Computed values

When Cs2InGaSe4 in C2 is calculated with r2SCAN+SOC, the energy relative to the composition-weighted average of CsInSe2 and CsGaSe2 in their C2/c forms is 4.758 meV per atom.